Simulation summary

Within HSE06 on r²SCAN geometries, a Ga atom (with a share of the trapped electrons; neighbours O at 1.88, 1.89 and 1.90 Å; nearest metal Ga at 2.57 Å; 1.6 Å from the defect) at an O vacancy (charge 0; the missing O was bonded to 2 Ga and 2 Zn; nearest metals Ga at 1.5 Å, Ga at 1.6 Å, Zn at 2.5 Å, Zn at 3.3 Å and Zn at 3.6 Å) in low-density non-crystalline InGaZnO₄ (mass density 5.24 g/cm³) (remark: such values missed their lab check; a learned potential made the glass) is found to have a ⁷¹Ga C_Q of 16.3 MHz and an EFG tensor asymmetry of 0.27.